Computed values

Cd₃ZnS₂Te₂ in Pmm2
functional: evGW0@r²SCAN
calculated band-gap energy: 1.58 eV

Hf₂WGa₃ in R3̄m
functional: LDA
average DOS within approximately ±0.2 eV of the Fermi level: 0.541 states/eV per atom

Ti₃MoRu₂ in Cmmm
functional: HSE06
calculated band-gap energy: 0.00 eV

Nb₂CuCS₂ in P3m1
functional: HSE06
ΔE_f: -0.88 eV per atom

Cr3Si-type V₃Ni
functional: PBEsol+SOC
average DOS within approximately ±0.2 eV of the Fermi level: 1.498 states/eV per atom

SnSeS in P2/m
functional: LDA
average volume per atom: 23.1 Å³/atom

delafossite copper scandium oxide in R3̄m
functional: r²SCAN
remark: without LO-TO splitting
highest phonon wavenumber at q = 0 (without LO–TO splitting): 601 cm-1

Hf₂TiTe₆ in R3̄
functional: LDA+SOC
calculated band-gap energy: 0.00 eV

HfRh₄Zn₂Ga in P4/mmm
functional: r²SCAN
average volume per atom: 14.2 Å³/atom

CaMg₂CdO₄ in Cmmm
functional: DD-RSH-CAM
calculated band-gap energy: 5.30 eV

HfNbTi₂N₄ in I4/mmm
functional: PBEsol
ΔE_f: -1.71 eV per atom

MgAgGaSe₂S in P1
functional: r²SCAN
ΔE_f: -0.88 eV per atom